Computed values

In1 S6 Sc3 (space group R3) was studied in Boltzmann equation in r2SCAN, where its share of the lattice thermal conductivity that is tunnelling between modes at 300 K by the Boltzmann equation in r2SCAN equals 10.00 %, its ratio of the best direction's lattice thermal conductivity to the worst's at 300 K by the Boltzmann equation in r2SCAN equals 1.14, its lattice thermal conductivity in its worst direction at 300 K by the Boltzmann equation in r2SCAN equals 2.75 W/(m K), its mean width of the phonons, as a share of their frequency, at 300 K by the Boltzmann equation in r2SCAN equals 2.30 % and its mean lattice thermal conductivity in r2SCAN at 300 K equals 2.88 W/(m K). Within Boltzmann equation in r2SCAN, sulvanite Cu3NbSe4 (space group P-43m) is found to have a share of the lattice thermal conductivity that is tunnelling between modes at 300 K by the Boltzmann equation in r2SCAN of 1.22 %, a ratio of the best direction's lattice thermal conductivity to the worst's at 300 K by the Boltzmann equation in r2SCAN of 1.00, a lattice thermal conductivity in r2SCAN at 300 K in the worst direction of 5.61 W/(m K), a mean width of the phonons, as a share of their frequency, at 300 K by the Boltzmann equation in r2SCAN of 1.63 % and a mean lattice thermal conductivity at 300 K by the Boltzmann equation in r2SCAN of 5.61 W/(m K). Within Boltzmann equation in r2SCAN+rVV10, Be4 Cd1 Te5 (space group I4̄m2) is found to have a share of the lattice thermal conductivity that is tunnelling between modes at 300 K by the Boltzmann equation in r2SCAN of 0.76 %, a ratio of the lattice thermal conductivity in r2SCAN with dispersion forces at 300 K in the best direction to that in the worst of 2.66, a lattice thermal conductivity in r2SCAN with dispersion forces at 300 K in the worst direction of 5.11 W/(m K), a mean width of the phonons, as a share of their frequency, in r2SCAN with dispersion forces at 300 K of 0.7 % and a mean lattice thermal conductivity at 300 K by the Boltzmann equation in r2SCAN of 10.78 W/(m K). Ca1 Cd1 Se4 Zn2 (space group I4̄2m) was studied in Boltzmann equation in r2SCAN+rVV10, where its share of the lattice thermal conductivity that is tunnelling between modes at 300 K by the Boltzmann equation in r2SCAN equals 5.69 %, its ratio of the lattice thermal conductivity in r2SCAN with dispersion forces at 300 K in the best direction to that in the worst equals 1.49, its lattice thermal conductivity in r2SCAN with dispersion forces at 300 K in the worst direction equals 1.90 W/(m K), its mean width of the phonons, as a share of their frequency, in r2SCAN with dispersion forces at 300 K equals 2.0 % and its mean lattice thermal conductivity at 300 K by the Boltzmann equation in r2SCAN equals 2.53 W/(m K). Ga1 K1 Sb4 (space group Pnma) was studied in Boltzmann equation in r2SCAN, where its share of the lattice thermal conductivity that is tunnelling between modes at 300 K by the Boltzmann equation in r2SCAN equals 5.31 %, its ratio of the best direction's lattice thermal conductivity to the worst's at 300 K by the Boltzmann equation in r2SCAN equals 4.62, its lattice thermal conductivity in its worst direction at 300 K by the Boltzmann equation in r2SCAN equals 0.64 W/(m K), its mean width of the phonons, as a share of their frequency, at 300 K by the Boltzmann equation in r2SCAN equals 1.65 % and its mean lattice thermal conductivity at 300 K by the Boltzmann equation in r2SCAN equals 1.42 W/(m K). Within Boltzmann equation in r2SCAN+rVV10, In1 S3 Si1 (space group P3̄1m) is found to have a share of the lattice thermal conductivity that is tunnelling between modes at 300 K by the Boltzmann equation in r2SCAN of 2.69 %, a ratio of the best direction's lattice thermal conductivity to the worst's at 300 K by the Boltzmann equation in r2SCAN of 3.23, a lattice thermal conductivity in r2SCAN with dispersion forces at 300 K in the worst direction of 2.12 W/(m K), a mean width of the phonons, as a share of their frequency, in r2SCAN with dispersion forces at 300 K of 1.9 % and a mean lattice thermal conductivity at 300 K by the Boltzmann equation in r2SCAN of 5.27 W/(m K). Within Boltzmann equation in r2SCAN, N3 Sc1 Y2 (space group P3̄m1) is found to have a share of the lattice thermal conductivity that is tunnelling between modes at 300 K by the Boltzmann equation in r2SCAN of 4.04 %, a ratio of the best direction's lattice thermal conductivity to the worst's at 300 K by the Boltzmann equation in r2SCAN of 1.08, a lattice thermal conductivity in its worst direction at 300 K by the Boltzmann equation in r2SCAN of 11.21 W/(m K), a mean width of the phonons, as a share of their frequency, at 300 K by the Boltzmann equation in r2SCAN of 2.14 % and a mean lattice thermal conductivity at 300 K by the Boltzmann equation in r2SCAN of 11.80 W/(m K). As1 Cu1 Ga2 Te2 (space group I4̄m2) was studied in Boltzmann equation in r2SCAN, where its share of the lattice thermal conductivity that is tunnelling between modes at 300 K by the Boltzmann equation in r2SCAN equals 0.50 %, its ratio of the best direction's lattice thermal conductivity to the worst's at 300 K by the Boltzmann equation in r2SCAN equals 1.68, its lattice thermal conductivity in its worst direction at 300 K by the Boltzmann equation in r2SCAN equals 9.12 W/(m K), its mean width of the phonons, as a share of their frequency, in r2SCAN at 300 K equals 0.7 % and its mean lattice thermal conductivity at 300 K by the Boltzmann equation in r2SCAN equals 13.26 W/(m K). Ca2 O10 Si2 Ti1 Zr1 (space group P1̄) was studied in Boltzmann equation in r2SCAN, where its share of the lattice thermal conductivity that is tunnelling between modes at 300 K by the Boltzmann equation in r2SCAN equals 18.20 %, its ratio of the best direction's lattice thermal conductivity to the worst's at 300 K by the Boltzmann equation in r2SCAN equals 1.45, its lattice thermal conductivity in its worst direction at 300 K by the Boltzmann equation in r2SCAN equals 2.60 W/(m K), its mean width of the phonons, as a share of their frequency, at 300 K by the Boltzmann equation in r2SCAN equals 3.06 % and its mean lattice thermal conductivity in r2SCAN at 300 K equals 3.29 W/(m K). Ga3AlBi4 (space group P-43m) was studied in Boltzmann equation in r2SCAN, where its share of the lattice thermal conductivity that is tunnelling between modes at 300 K by the Boltzmann equation in r2SCAN equals 0.48 % and its mean width of the phonons, as a share of their frequency, at 300 K by the Boltzmann equation in r2SCAN equals 0.58 %. As1 Cd2 P3 Sn2 (space group C2) was studied in Boltzmann equation in r2SCAN+rVV10, where its share of the lattice thermal conductivity that is tunnelling between modes at 300 K by the Boltzmann equation in r2SCAN equals 0.44 %, its ratio of the best direction's lattice thermal conductivity to the worst's at 300 K by the Boltzmann equation in r2SCAN equals 1.15, its lattice thermal conductivity in its worst direction at 300 K by the Boltzmann equation in r2SCAN equals 11.12 W/(m K), its mean width of the phonons, as a share of their frequency, at 300 K by the Boltzmann equation in r2SCAN equals 0.87 % and its mean lattice thermal conductivity at 300 K by the Boltzmann equation in r2SCAN equals 12.02 W/(m K). Within Boltzmann equation in r2SCAN, Hf3ZrO8 (space group I-42m) is found to have a share of the lattice thermal conductivity that is tunnelling between modes at 300 K by the Boltzmann equation in r2SCAN of 26.00 %, a ratio of the lattice thermal conductivity in r2SCAN at 300 K in the best direction to that in the worst of 1.14, a lattice thermal conductivity in r2SCAN at 300 K in the worst direction of 2.87 W/(m K), a mean width of the phonons, as a share of their frequency, in r2SCAN at 300 K of 7.3 % and a mean lattice thermal conductivity at 300 K by the Boltzmann equation in r2SCAN of 3.13 W/(m K). Al2SiTe (space group I-42d) was studied in Boltzmann equation in r2SCAN+rVV10, where its share of the lattice thermal conductivity that is tunnelling between modes at 300 K by the Boltzmann equation in r2SCAN equals 0.68 %, its ratio of the best direction's lattice thermal conductivity to the worst's at 300 K by the Boltzmann equation in r2SCAN equals 1.11, its lattice thermal conductivity in its worst direction at 300 K by the Boltzmann equation in r2SCAN equals 14.95 W/(m K), its mean width of the phonons, as a share of their frequency, at 300 K by the Boltzmann equation in r2SCAN equals 0.68 % and its mean lattice thermal conductivity at 300 K by the Boltzmann equation in r2SCAN equals 16.09 W/(m K). Ge1 In1 O3 (space group P3̄1m) was studied in Boltzmann equation in r2SCAN, where its share of the lattice thermal conductivity that is tunnelling between modes at 300 K by the Boltzmann equation in r2SCAN equals 1.15 %, its ratio of the best direction's lattice thermal conductivity to the worst's at 300 K by the Boltzmann equation in r2SCAN equals 1.35, its lattice thermal conductivity in its worst direction at 300 K by the Boltzmann equation in r2SCAN equals 16.73 W/(m K), its mean width of the phonons, as a share of their frequency, at 300 K by the Boltzmann equation in r2SCAN equals 1.17 % and its mean lattice thermal conductivity at 300 K by the Boltzmann equation in r2SCAN equals 20.62 W/(m K). Within Boltzmann equation in r2SCAN, chalcopyrite CuBSe₂ (space group I4̄2d) is found to have a share of the lattice thermal conductivity that is tunnelling between modes at 300 K by the Boltzmann equation in r2SCAN of 2.64 %, a ratio of the best direction's lattice thermal conductivity to the worst's at 300 K by the Boltzmann equation in r2SCAN of 1.15, a lattice thermal conductivity in its worst direction at 300 K by the Boltzmann equation in r2SCAN of 6.92 W/(m K), a mean width of the phonons, as a share of their frequency, at 300 K by the Boltzmann equation in r2SCAN of 1.38 % and a mean lattice thermal conductivity in r2SCAN at 300 K of 7.27 W/(m K). Within Boltzmann equation in r2SCAN, Mg4 S6 Si1 (space group Cc) is found to have a share of the lattice thermal conductivity that is tunnelling between modes at 300 K by the Boltzmann equation in r2SCAN of 28.17 %, a ratio of the best direction's lattice thermal conductivity to the worst's at 300 K by the Boltzmann equation in r2SCAN of 1.16, a lattice thermal conductivity in r2SCAN at 300 K in the worst direction of 1.20 W/(m K), a mean width of the phonons, as a share of their frequency, at 300 K by the Boltzmann equation in r2SCAN of 3.09 % and a mean lattice thermal conductivity at 300 K by the Boltzmann equation in r2SCAN of 1.28 W/(m K). Within Boltzmann equation in r2SCAN, ScAlO3 perovskite (space group Pnma) is found to have a share of the lattice thermal conductivity that is tunnelling between modes at 300 K by the Boltzmann equation in r2SCAN of 5.00 %, a ratio of the best direction's lattice thermal conductivity to the worst's at 300 K by the Boltzmann equation in r2SCAN of 1.16, a lattice thermal conductivity in its worst direction at 300 K by the Boltzmann equation in r2SCAN of 11.32 W/(m K), a mean width of the phonons, as a share of their frequency, at 300 K by the Boltzmann equation in r2SCAN of 1.20 % and a mean lattice thermal conductivity in r2SCAN at 300 K of 12.1 W/(m K). Within Boltzmann equation in r2SCAN+rVV10, Na2PtC2 (space group P-3m1) is found to have a share of the lattice thermal conductivity that is tunnelling between modes at 300 K by the Boltzmann equation in r2SCAN of 2.73 %, a ratio of the best direction's lattice thermal conductivity to the worst's at 300 K by the Boltzmann equation in r2SCAN of 9.78, a lattice thermal conductivity in its worst direction at 300 K by the Boltzmann equation in r2SCAN of 2.33 W/(m K), a mean width of the phonons, as a share of their frequency, at 300 K by the Boltzmann equation in r2SCAN of 2.88 % and a mean lattice thermal conductivity at 300 K by the Boltzmann equation in r2SCAN of 9.15 W/(m K). Au2InGaO4 (space group P-3m1) was studied in Boltzmann equation in r2SCAN, where its share of the lattice thermal conductivity that is tunnelling between modes at 300 K by the Boltzmann equation in r2SCAN equals 1.28 %, its ratio of the best direction's lattice thermal conductivity to the worst's at 300 K by the Boltzmann equation in r2SCAN equals 1.81, its lattice thermal conductivity in its worst direction at 300 K by the Boltzmann equation in r2SCAN equals 11.75 W/(m K), its mean width of the phonons, as a share of their frequency, at 300 K by the Boltzmann equation in r2SCAN equals 1.99 % and its mean lattice thermal conductivity at 300 K by the Boltzmann equation in r2SCAN equals 14.91 W/(m K). Be1 P1 Sb1 Si1 (space group Cc) was studied in Boltzmann equation in r2SCAN, where its share of the lattice thermal conductivity that is tunnelling between modes at 300 K by the Boltzmann equation in r2SCAN equals 0.00 %, its ratio of the lattice thermal conductivity in r2SCAN at 300 K in the best direction to that in the worst equals 1.11, its lattice thermal conductivity in r2SCAN at 300 K in the worst direction equals 45.62 W/(m K), its mean width of the phonons, as a share of their frequency, in r2SCAN at 300 K equals 0.3 % and its mean lattice thermal conductivity at 300 K by the Boltzmann equation in r2SCAN equals 47.51 W/(m K). Within Boltzmann equation in r2SCAN, Ba1 I1 O6 Tl1 (space group P312) is found to have a share of the lattice thermal conductivity that is tunnelling between modes at 300 K by the Boltzmann equation in r2SCAN of 7.39 %, a ratio of the best direction's lattice thermal conductivity to the worst's at 300 K by the Boltzmann equation in r2SCAN of 1.27, a lattice thermal conductivity in its worst direction at 300 K by the Boltzmann equation in r2SCAN of 1.83 W/(m K), a mean width of the phonons, as a share of their frequency, at 300 K by the Boltzmann equation in r2SCAN of 2.82 % and a mean lattice thermal conductivity in r2SCAN at 300 K of 2.16 W/(m K). Within Boltzmann equation in r2SCAN, Pr2SiO4(CN2) (space group P-1) is found to have a share of the lattice thermal conductivity that is tunnelling between modes at 300 K by the Boltzmann equation in r2SCAN of 17.03 %, a ratio of the best direction's lattice thermal conductivity to the worst's at 300 K by the Boltzmann equation in r2SCAN of 1.83, a lattice thermal conductivity in r2SCAN at 300 K in the worst direction of 1.70 W/(m K), a mean width of the phonons, as a share of their frequency, at 300 K by the Boltzmann equation in r2SCAN of 3.36 % and a mean lattice thermal conductivity at 300 K by the Boltzmann equation in r2SCAN of 2.46 W/(m K). As1 Ba2 Cl1 (space group R3̄m) was studied in Boltzmann equation in r2SCAN+rVV10, where its share of the lattice thermal conductivity that is tunnelling between modes at 300 K by the Boltzmann equation in r2SCAN equals 2.90 %, its ratio of the best direction's lattice thermal conductivity to the worst's at 300 K by the Boltzmann equation in r2SCAN equals 2.02, its lattice thermal conductivity in its worst direction at 300 K by the Boltzmann equation in r2SCAN equals 1.26 W/(m K), its mean width of the phonons, as a share of their frequency, at 300 K by the Boltzmann equation in r2SCAN equals 2.72 % and its mean lattice thermal conductivity in r2SCAN with dispersion forces at 300 K equals 2.1 W/(m K). Within Boltzmann equation in r2SCAN, Ag2 Ge1 Mg1 Te4 (space group I4̄2m) is found to have a share of the lattice thermal conductivity that is tunnelling between modes at 300 K by the Boltzmann equation in r2SCAN of 8.66 %, a ratio of the best direction's lattice thermal conductivity to the worst's at 300 K by the Boltzmann equation in r2SCAN of 1.41, a lattice thermal conductivity in its worst direction at 300 K by the Boltzmann equation in r2SCAN of 0.88 W/(m K), a mean width of the phonons, as a share of their frequency, at 300 K by the Boltzmann equation in r2SCAN of 4.30 % and a mean lattice thermal conductivity at 300 K by the Boltzmann equation in r2SCAN of 1.12 W/(m K).